Q: What does r²SCAN give for Al2Cu9Zr3 (space group #71)?
A: The intraband plasma frequency is 3.44 eV, the r.m.s. Fermi speed is 3.20 ×10⁵ m/s, the figure of merit ρ0λ is 15.0 ×10⁻¹⁶ Ω m², the lowest free-carrier plasma energy is 2.95 eV, the maximum plasma energy ħω_p is 3.98 eV and the product of resistivity and electron mean free path along the most favourable axis is 12.1 ×10⁻¹⁶ Ω m².